First-principles data

Q: What does DFT (r2SCAN) give for the In_Si defect (4-fold site) in cerium silicide (Ce2Si7) [#65] (substitution level 1/28)?
A: The substitution energy is 0.90 eV.

Q: What does TM give for the Cl_O defect in pyrite-type iridium dioxide (substitution level 1/16) (remark: doubtful: it includes the strain energy of another functional's geometry)?
A: The substitution energy is 2.90 eV.